Simulation summary

At the PET-OMat-S (machine-learned potential) level, ordered Ge0.75Si0.25 [P3m1] (-0.75% isotropic strain within the (0001) plane) shows a lowest optical phonon at the zone centre (negative if imaginary) of 52.60 cm⁻¹. According to PET-OMat-S (machine-learned potential), ZnGeN2 [R3m] has a lowest optical phonon at the zone centre (negative if imaginary) of 122.2 cm⁻¹. At the PBE level, InGaNAs [Pmm2] shows a lowest optical phonon at the zone centre (negative if imaginary) of 81.77 cm⁻¹. At the MACE-MPA-0 (machine-learned potential) level, MnFePtNi9 [P3m1] shows a lowest optical phonon at the zone centre (negative if imaginary) of 95.93 cm⁻¹. According to r2SCAN, YInAlN3 [P3m1] has a lowest optical phonon at the zone centre (negative if imaginary) of 108.4 cm⁻¹ and a mean electronic relative permittivity of 7.355. According to PET-MAD-S 1.6 (machine-learned potential), a sheet of WMoTe4 has a lowest optical phonon at the zone centre (negative if imaginary) of 64.17 cm⁻¹. According to MACE-MPA-0 (machine-learned potential), HfTaCSi [R3m] has a lowest optical phonon at the zone centre (negative if imaginary) of 96.07 cm⁻¹. According to PET-MAD-S 1.6+D3(BJ) (machine-learned potential), Ga3AlN4 [P-43m] (-0.8% biaxial strain in the (001) plane) has a lowest optical phonon at the zone centre (negative if imaginary) of 197.5 cm⁻¹.